Formula	Space group	System	Theory	Remark	Result
Li8Zn2Ge3	R-3c	-	HSE	-	theoretical band gap 0.0 eV
YbCo5P3	Pnma, orthorhombic	-	r²SCAN	-	nearest neighbours (Co–P) 2.14 Å; nearest neighbours (Yb–P) 2.73 Å
La6As2P3Te	C2/m, monoclinic	-	r2SCAN+rVV10	-	elastic constant (C11) 164 GPa; elastic constant (C12) 26.9 GPa; elastic constant (C13) 31.0 GPa; elastic constant (C22) 129 GPa; elastic constant (C23) 64.9 GPa; elastic constant (C33) 125 GPa
Mg3ZrPd12	P4/mmm, tetragonal	-	r²SCAN	-	plasma frequency 4.05 eV; rms Fermi velocity 3.45 ×10⁵ m/s; resistivity times mean free path 13.5 ×10⁻¹⁶ Ω m²; lowest plasma frequency 3.08 eV; highest plasma frequency 4.46 eV; resistivity times mean free path along best axis 11.2 ×10⁻¹⁶ Ω m²
Sr3Au4Zn2	C2/m, monoclinic	-	r²SCAN	-	reflectance (450 nm) 55 %; reflectance (550 nm) 55 %; reflectance (633 nm) 55 %; reflectance (650 nm) 55 %
TiVGe	I4/mmm, tetragonal	-	r²SCAN	-	elastic constant (C11) 185 GPa; elastic constant (C12) 154 GPa; elastic constant (C13) 77.1 GPa; elastic constant (C33) 316 GPa; elastic constant (C44) 88.3 GPa; elastic constant (C66) 155 GPa
C13H16O4S	P21	-	r2SCAN+rVV10	-	electron effective mass 6.30 electron masses
Hf2ON2	P1	-	r²SCAN	-	cohesive energy with spin-orbit coupling 7.36 eV/atom
Ag5Au12Ga2	C2/m	-	r²SCAN	-	mean Bader basin volume (Ag) 16.3 Å³; mean Bader basin volume (Au) 19.2 Å³; mean Bader basin volume (Ga) 11.9 Å³
AgCoScF6	P-31c, trigonal	-	r2SCAN+U	-	mean Bader charge (Ag) 0.83 e; mean Bader charge (Co) 1.54 e; mean Bader charge (Sc) 2.24 e; mean Bader charge (F) -0.77 e
Sr2AgSb2	C2/m, monoclinic	-	r2SCAN+rVV10	-	permittivity at 633 nm (ε1) 16; permittivity at 633 nm (ε2) 14
CdPuO4	Cmmm	-	r2SCAN shifted to the HSE06 gap	-	theoretical onset above band gap 0.00 eV; onset of direct absorption at 10 per μm 2.41 eV; direct absorption at 589 nm 0.00 per μm; efficiency of an ideal solar cell 0.5 μm thick by direct absorption 14.2 %
EuBe3O4	P-62c, hexagonal	-	r²SCAN	-	electron effective mass 0.61 electron masses
Li2BaMnV2O8	P-3, trigonal	-	r2SCAN+U	-	distance to the next valence band of its spin 0.00 eV
PrPdCd	P-62m	-	r²SCAN	-	wavelength (dip in reflectance) 460 nm; reflectance (dip in reflectance) 44 %
AgPuMo2O8	I-4, tetragonal	-	r²SCAN	-	theoretical band gap 0.8 eV
Sr3Ag4Ga4	Immm	-	r²SCAN	-	nearest neighbours (Ga–Ga) 2.54 Å; nearest neighbours (Ag–Ga) 2.60 Å; nearest neighbours (Sr–Ag) 3.39 Å; nearest neighbours (Sr–Ga) 3.43 Å
ZrRuPdGa	I-4m2	-	r²SCAN	-	permittivity at 633 nm (ε1) 9.2; permittivity at 633 nm (ε2) 21
MoCrMnGa	F-43m, cubic	-	HSE	-	theoretical band gap 0.0 eV
TiV5(PO4)6	P1, triclinic	-	r2SCAN+U	-	magnetic moment 0.0 μB per atom
HfZr3Mn8	R3m, rhombohedral	-	r²SCAN	-	resistivity times mean free path along worst axis 28.7 ×10⁻¹⁶ Ω m²; spin polarisation of current -4 %
Ru4Ir5	I4/mmm, tetragonal	Ru-99 Mossbauer data	r²SCAN	-	isomer shift against Ru metal (Ru) -0.08 mm/s; quadrupole coupling (Ru) -0.03 mm/s; field gradient Vzz (Ru) -0.43 ×10²¹ V/m²; field gradient's asymmetry (Ru) 0.75
SrMg2AuSi	I4mm, tetragonal	-	r²SCAN	metallic, and in good metals electrons carry most of the heat	bulk over shear modulus 1.73; longitudinal sound speed 4.47 km/s; transverse sound speed 2.55 km/s; mean sound speed 2.84 km/s; Debye temperature 297 K; minimum lattice thermal conductivity 0.66 W/(m K)
Er5Tl3	P63/mcm	-	r²SCAN	-	interband ε2 (0.5 eV) 43; interband ε2 (0.75 eV) 35; interband ε2 (1 eV) 23; interband ε2 (1.25 eV) 23; interband ε2 (1.5 eV) 23; interband ε2 (2 eV) 18
Ti5AuSn3	Ima2, orthorhombic	-	r²SCAN	-	states at the Fermi level per eV per atom of its element (Ti 3d) 1.06; states at the Fermi level per eV per atom of its element (Au 5d) 0.11; states at the Fermi level per eV per atom of its element (Sn 5s) 0.008; states at the Fermi level per eV per atom of its element (Sn 5p) 0.081
TlMoHCl6	P1	-	r2SCAN+U+rVV10	-	energy above hull 71 meV/atom; density 3.72 g/cm³; formation energy with spin-orbit coupling -0.952 eV/atom
Li4ReO5	P-1, triclinic	-	r²SCAN	-	energy above hull 15 meV/atom; cohesive energy 4.90 eV/atom; density 5.57 g/cm³; formation energy with spin-orbit coupling -2.090 eV/atom
SrMn2CrF8	Cmmm	-	HSE	-	theoretical least direct gap 3.38 eV
CsK2PdF5	P4/mbm, tetragonal	-	r²SCAN	-	energy above hull 0.0 meV/atom; cohesive energy 3.73 eV/atom; density 4.12 g/cm³
Sc6InGa2	Immm, orthorhombic	-	r²SCAN	-	electrons per atom (filled shells, Ga 4s) 1.2; band centre from the Fermi level (filled shells, Ga 4s) -6.61 eV; electrons per atom (filled shells, Ga 4p) 2.8; band centre from the Fermi level (filled shells, Ga 4p) -2.13 eV
Ca2CuGa3Al4	P-4m2, tetragonal	-	r²SCAN	-	shear modulus 38.0 GPa; Young's modulus 96.4 GPa; Poisson ratio 0.27; density 3.98 g/cm³; hydrostatic bulk modulus 68.8 GPa; universal anisotropy index 0.16
radon(IV) fluoride	P21/c, monoclinic	-	r2SCAN+rVV10	-	cohesive energy with spin-orbit coupling 1.90 eV/atom